DFT results

When interstitial H near the interface of pseudomorphic Si0.5Ge0.5 on Si(001) (1.4 Å into the Si from interface 1, bonded to 2 Si at charge +1, bonded to 1 Si at charge -1) is calculated with HSE06 (remark: one site in one model; this method missed its lab check), the Hubbard U of the defect level, U_eff, with q = 0 as the middle charge state is -0.50 eV.